{"formula": "RbCu3Br2Cl2", "sg": "C2", "xc": "r2SCAN", "electronic part of the relative permittivity at the r²SCAN level": 3.64}
{"formula": "LaSi3N5", "sg": "P212121, orthorhombic", "xc": "r2SCAN", "electronic part of the relative permittivity at the r²SCAN level": 4.98}
{"formula": "Cs2GeBr2F4", "sg": "I4/mmm", "xc": "r2SCAN", "electronic part of the relative permittivity at the r²SCAN level": 2.61}
{"formula": "LuAgSe2 (lutetium silver selenide)", "sg": "R3m, rhombohedral", "xc": "r2SCAN", "electronic part of the relative permittivity at the r²SCAN level": 7.18}
{"formula": "CsAsS2O8", "sg": "P1, triclinic", "xc": "r2SCAN", "electronic part of the relative permittivity at the r²SCAN level": 2.54}
{"formula": "AgZnVO4 (silver zinc vanadium oxide)", "sg": "I-4, tetragonal", "xc": "r2SCAN", "electronic part of the relative permittivity at the r²SCAN level": 3.90}
{"formula": "Ca2CdWO6 (calcium cadmium tungsten oxide)", "sg": "P21/c, monoclinic", "xc": "r2SCAN", "electronic part of the relative permittivity at the r²SCAN level": 4.47}
{"formula": "NaBrF4", "sg": "I4/mcm", "xc": "r2SCAN", "electronic part of the relative permittivity at the r²SCAN level": 2.49}
{"formula": "K4S3Cl2", "sg": "Pmn21, orthorhombic", "xc": "r2SCAN", "electronic part of the relative permittivity at the r²SCAN level": 3.08}